- zircon-type NbBO4, temperature: 300, grain: 20: DFT (r2SCAN) lattice thermal conductivity in its best direction at 300 K by the Boltzmann equation in r2SCAN 45.97 W/(m K), lattice thermal conductivity in its worst direction at 300 K by the Boltzmann equation in r2SCAN 34.55 W/(m K), ratio of the best direction's lattice thermal conductivity to the worst's at 300 K by the Boltzmann equation in r2SCAN 1.33, mean lattice thermal conductivity with one isotope of each element at 300 K by the Boltzmann equation in r2SCAN 38.53 W/(m K), mean width of the phonons, as a share of their frequency, at 300 K by the Boltzmann equation in r2SCAN 0.7 %, share of the lattice thermal conductivity that is tunnelling between modes at 300 K by the Boltzmann equation in r2SCAN 1 %
- Na4AlGe (space group P4/nmm, tetragonal): DFT-PBEsol density 1.84 g/cm³, states at Fermi level 0.32 per eV per atom
- SnBi2 (space group P-3m1, trigonal): r2SCAN+rVV10 density 9.35 g/cm³, cohesive energy 2.78 eV/atom, states at Fermi level 0.515 per eV per atom
- VMo2P3 (space group P-62m): DFT (r2SCAN) density 6.63 g/cm³, energy above competing phases 9 meV/atom, cohesive energy 5.12 eV/atom, states at Fermi level 0.56 per eV per atom